DFT results

## Sr₂CoGe₆ (C2/m)
DFT (PBE) results
ΔEf: -0.30 eV atom⁻¹

## Sc4ZrFe5 (P4/mmm), at 4 GPa
MS-PBEl results
average DOS within approximately ±0.2 eV of the Fermi level: 0.700 states/eV per atom
largest local magnetic moment (spin contribution): 2.149 μB

## RbAg₃Cl₆ (Cmmm)
WC results
average DOS within approximately ±0.2 eV of the Fermi level: 0.390 states/eV per atom

## HfTa3Nb3C7 (R3m), at 7.5 GPa
r2SCAN meta-GGA results
average DOS within approximately ±0.4 eV of the Fermi level: 0.293 states/eV per atom

## GeSi₂ (P-3m1)
DFT (PBEsol) results
remark: doubtful: the gap is so narrow that the bands may be crossed or inverted
calculated minimum direct energy gap: 0.411 eV

## RuNi4Al5 (P4/mmm), +0.75% uniaxial strain along [001]
r2SCAN meta-GGA results
mean ε_trans: -0.276 %

## TiSn₂O₆ (P-31m)
MACE-MPA-0 (machine-learned potential) results
Voigt–Reuss–Hill shear modulus: 92.40 GPa
Young's modulus (Voigt–Reuss–Hill average): 234.8 GPa
elastic tensor component C11: 296.8 GPa
elastic tensor component C12: 130.3 GPa
elastic tensor component C13: 115.3 GPa
elastic tensor component C33: 234.1 GPa

## Mo₂TiCrN₄ (Imma)
r2SCAN meta-GGA results
remark: doubtful
net magnetic moment μ: 0.35 μ_B/atom

## L12 TiPd₃ (Pm-3m), (111) biaxial strain, ε∥ = +2.4%, ε⊥ = 0
DFT (PBEsol) results
strain energy Es: 23.38 meV per atom
average in-plane stress (tensile positive): 10.31 GPa

## Sr2LaTaO6 (R-3)
DFT (PBEsol) results
elastic tensor component C33: 184.3 GPa
elastic tensor component C44: 38.62 GPa
ν (Hill average): 0.335
longitudinal wave speed cL in a polycrystal: 5.425 km/s
polycrystalline transverse sound velocity: 2.705 km/s
elastic Debye temperature θD: 366.1 K

## Lu₅BiS₄ (Immm)
r2SCAN meta-GGA results
theoretical density: 9.408 g cm⁻³
mean nearest-neighbor separation: 2.699 angstrom
unit-cell parameter a: 3.915 angstrom
lattice constant b: 5.600 angstrom
lattice constant c: 19.52 angstrom
average of the 6 shortest interatomic distances from the S site: 2.744 angstrom

## Pt₅Pd₂Zn (I4/mmm)
r2SCAN meta-GGA results
V/N: 15.0 A^3/atom

## EuAgTeF (P4/nmm), on the lattice of EuAgSeF
HSE06 hybrid DFT results
net magnetic moment μ: 1.75 μ_B/atom

## MoB-type WB, under biaxial strain of -0.5% in the (110) plane
r2SCAN meta-GGA results
unit-cell parameter a: 3.129 angstrom
lattice constant c: 16.82 angstrom
theoretical density: 15.70 g cm⁻³
mean nearest-neighbor separation: 2.096 angstrom
shortest B–X distance (X in the first shell): 1.884 angstrom
first-shell B bond distance (max.): 1.884 angstrom
experimental value: unstrained WB (α, tetragonal, I41/amd): density 16 g/cm³ (theoretical density); unstrained WB (α-MoB type, tetragonal, I41/amd): a = 3.115, c = 16.92 Å

## NaMgBiI₆ (P312)
MACE-MPA-0 (machine-learned potential) results
Voigt–Reuss–Hill shear modulus: 4.69 GPa
Young's modulus (Voigt–Reuss–Hill average): 12.46 GPa
elastic tensor component C11: 24.84 GPa
elastic tensor component C12: 11.66 GPa
elastic tensor component C13: 6.64 GPa
elastic tensor component C33: 14.72 GPa

## Nb₂SC MAX phase (P6₃/mmc)
DFT (PBEsol) results
ΔEf: -0.94 eV atom⁻¹

## MgHgTe₂ (Pmn2₁), -0.75% strain applied along the [010] axis
vdW-DF2 results
calculated minimum direct energy gap: 0.452 eV

## CuAl₂NSe₂ (I-4m2)
PET-MAD-S 1.6 (machine-learned potential) results
Voigt–Reuss–Hill shear modulus: 46.00 GPa
Young's modulus (Voigt–Reuss–Hill average): 120.1 GPa
elastic tensor component C11: 178.8 GPa
elastic tensor component C12: 48.41 GPa
elastic tensor component C13: 81.76 GPa
elastic tensor component C33: 146.8 GPa

## Ti3WCo2Ge3 (Amm2)
HISS results
V/N: 13.9 A^3/atom

## Au2Pb5 (R-3m)
r2SCAN meta-GGA results
theoretical density: 11.61 g cm⁻³
mean nearest-neighbor separation: 2.987 angstrom
unit-cell parameter a: 4.753 angstrom
lattice constant c: 31.36 angstrom
average of the 8 shortest interatomic distances from the Au site: 3.022 angstrom

## C₁₈H₁₂CuS₁₂ (P-1), (010) biaxial strain, ε∥ = +1.5%, ε⊥ = 0
PBEsol+D3(BJ) results
calculated band-gap energy: 0.00 eV

## In₄BNSb₄ (R3m)
DFT (PBEsol) results
calculated band-gap energy: 0.00 eV

## rock-salt MgTe
MS-B86bl results
remark: doubtful: it includes the strain energy of another functional's geometry
E − E(P-3m1): 14.00 meV per atom

## BAl6P6Sb (R3m)
MS-B86bl results
average DOS within approximately ±0.4 eV of the Fermi level: 0.088 states/eV per atom